harmonic transition-state theory on r²SCAN+rVV10//rev-vdW-DF2 run on bond scission in Ta(CH3)3(NH3)Cl2* to give Ta(CH3)3Cl2* and NH3* on the N-terminated ε-TaN(10-11) slab (remark: the same calculation in rev-vdW-DF2 missed its lab check on barriers) finished: log10 of the forward rate constant in s⁻¹ (200 °C) = 9.2, log10 of the forward rate constant in s⁻¹ (300 °C) = 10.3, log10 of the forward rate constant in s⁻¹ (400 °C) = 11.0, log10 of the backward rate constant in s⁻¹ (300 °C, per site at unit coverages) = -1.4
harmonic transition-state theory on rev-vdW-DF2 run on O2(ad) → 2 O(ad) on the MeCp-precovered Ir(211) surface, 1.6 MeCp per nm², periodic surface cell of 1.82 square nanometres (remark: this method missed its lab check on clean surfaces' barriers; an adsorbed state may be short-lived; no saddle was found on the path) finished: log10 of the forward rate constant in s⁻¹ (200 °C) = 12.9, log10 of the forward rate constant in s⁻¹ (300 °C) = 13.0, log10 of the forward rate constant in s⁻¹ (400 °C) = 13.0
harmonic transition-state theory on optB88-vdW//rev-vdW-DF2 run on loss of one H atom from adsorbed CH3CH2I to the Mo(110) surface, leaving CH3CHI* and H*, at a PF3 precoverage of 3.6 per nm², periodic surface cell of 1.12 square nanometres (remark: the same calculation in rev-vdW-DF2 missed its lab check on clean surfaces' barriers; the path may rise further; only an estimate, as no saddle converged; further bonds break past the saddle) finished: log10 of the forward rate constant in s⁻¹ (200 °C) = -3.7, log10 of the forward rate constant in s⁻¹ (300 °C) = -0.6, log10 of the forward rate constant in s⁻¹ (400 °C) = 1.7
harmonic transition-state theory on rev-vdW-DF2 run on reaction SiH3Cl* → SiH2Cl* + H* on Si-terminated MnP-type RhSi(011) (axes b < a < c) precovered with 4.4 CH2CHCH2 per nm², periodic surface cell of 1.58 square nanometres (remark: this method missed its lab check on clean surfaces' barriers; an adsorbed state may be short-lived; the layer rearranges into a higher form than its reference, and a lower one may exist; DFT didn't follow the whole path) finished: log10 of the forward rate constant in s⁻¹ (200 °C) = 3.3, log10 of the forward rate constant in s⁻¹ (300 °C) = 4.7, log10 of the forward rate constant in s⁻¹ (400 °C) = 5.7
harmonic transition-state theory on rev-vdW-DF2 run on Cl loss from WOCl4* to give WOCl3* and Cl* on the Si-terminated (112) facet of tetragonal-phase WSi2 already carrying 12.1 O adatoms per nm², periodic surface cell of 1.24 square nanometres (remark: this method missed its lab check on clean surfaces' barriers; the surface itself rearranges; it may split as it lands; the barrier may be far too high, as the path may not begin at the reactant's lowest pose; the layer rearranges into a higher form than its reference, and a lower one may exist; may include a further rebuilding of the surface; a lower path, on which other bonds change too, may exist) finished: log10 of the forward rate constant in s⁻¹ (200 °C) = -4.9, log10 of the forward rate constant in s⁻¹ (300 °C) = -2.0, log10 of the forward rate constant in s⁻¹ (400 °C) = 0.0
harmonic transition-state theory on r²SCAN+rVV10//rev-vdW-DF2 run on the reaction SiH3Cl* → SiH2Cl* + H* on Co/Si-terminated CoSi(100) precovered with 3.2 Me-amd per nm², 1.56 nm² cell, Me-amd: N,N'-dimethylacetamidinate (remark: the same calculation in rev-vdW-DF2 missed its lab check on clean surfaces' barriers; the surface itself rearranges; the layer rearranges into a higher form than its reference, and a lower one may exist; it may split as it lands; the layer has a lower arrangement that the search missed; the slab's lower magnetic state isn't used) finished: log10 of the forward rate constant in s⁻¹ (200 °C) = 11.7, log10 of the forward rate constant in s⁻¹ (300 °C) = 12.0, log10 of the forward rate constant in s⁻¹ (400 °C) = 12.2
harmonic transition-state theory on rev-vdW-DF2 run on elementary step *CH3C(CH3)N → *CH3C(CH2)N + *H on the Ni/Si-terminated (010) facet of NiSi in the cell setting with b < a < c (remark: this method missed its lab check on barriers) finished: log10 of the forward rate constant in s⁻¹ (200 °C) = 5.1, log10 of the forward rate constant in s⁻¹ (300 °C) = 6.3, log10 of the forward rate constant in s⁻¹ (400 °C) = 7.1, log10 of the backward rate constant in s⁻¹ (300 °C, per site at unit coverages) = 5.8
harmonic transition-state theory on r²SCAN+rVV10//rev-vdW-DF2 run on the reaction CH3NH* → CH3N* + H* on Al/Cu-terminated η2-CuAl(001) (axes b < c < a) (remark: the same calculation in rev-vdW-DF2 missed its lab check on barriers) finished: log10 of the forward rate constant in s⁻¹ (200 °C) = -1.2, log10 of the forward rate constant in s⁻¹ (300 °C) = 1.4, log10 of the forward rate constant in s⁻¹ (400 °C) = 3.3, log10 of the backward rate constant in s⁻¹ (300 °C, per site at unit coverages) = 7.1
harmonic transition-state theory on optB88-vdW//rev-vdW-DF2 run on the reaction AlH(CH3)Cl* → AlHCl* + CH3* on Al-terminated NiAl(100) (remark: the same calculation in rev-vdW-DF2 missed its lab check on barriers) finished: log10 of the forward rate constant in s⁻¹ (200 °C) = 7.2, log10 of the forward rate constant in s⁻¹ (300 °C) = 8.2, log10 of the forward rate constant in s⁻¹ (400 °C) = 8.8, log10 of the backward rate constant in s⁻¹ (300 °C, per site at unit coverages) = 6.1, log10 of the reaction probability per collision from the gas (300 °C) = 0.0
harmonic transition-state theory on r²SCAN+rVV10//rev-vdW-DF2 run on reaction Si(CH3)(OC(CH3)(CHC(CH3)(O)))* → acac* + SiCH3* on Pt(111), acac: acetylacetonate (remark: the same calculation in rev-vdW-DF2 missed its lab check on barriers) finished: log10 of the forward rate constant in s⁻¹ (200 °C) = 2.4, log10 of the forward rate constant in s⁻¹ (300 °C) = 4.4, log10 of the forward rate constant in s⁻¹ (400 °C) = 5.8, log10 of the backward rate constant in s⁻¹ (300 °C, per site at unit coverages) = 9.2
harmonic transition-state theory on rev-vdW-DF2 run on reaction Ti(CH3)Cp2* → Ti(CH3)(Cp)* + (Cp)* on Si-terminated TiSi(210) (axes b < c < a) (remark: this method missed its lab check on barriers; the barrier may be too low, as DFT didn't follow the whole path) finished: log10 of the forward rate constant in s⁻¹ (200 °C) = 11.7, log10 of the forward rate constant in s⁻¹ (300 °C) = 12.0, log10 of the forward rate constant in s⁻¹ (400 °C) = 12.2, log10 of the backward rate constant in s⁻¹ (300 °C, per site at unit coverages) = 3.7
harmonic transition-state theory on r²SCAN+rVV10//rev-vdW-DF2 run on surface reaction HfBr4* + SiH3* → HfBr3* + SiH3Br* on an Si-terminated (210) slab of HfSi (axes b < c < a) (remark: the same calculation in rev-vdW-DF2 missed its lab check on barriers; close to its periodic image, so may depend on the cell's size; a lower minimum lies just before the saddle) finished: log10 of the forward rate constant in s⁻¹ (200 °C, per site at unit coverages) = -2.3, log10 of the forward rate constant in s⁻¹ (300 °C, per site at unit coverages) = 0.4, log10 of the forward rate constant in s⁻¹ (400 °C, per site at unit coverages) = 2.3